When AlN ([0001] axis strained uniaxially by +2%) is calculated with PET-OMAD-S (machine-learned potential), the E$_{strained}$ − E$_{unstrained}$ is 4.202 meV atom⁻¹ and the uniaxial stress (+ tensile, − compressive) is 6.479 GPa.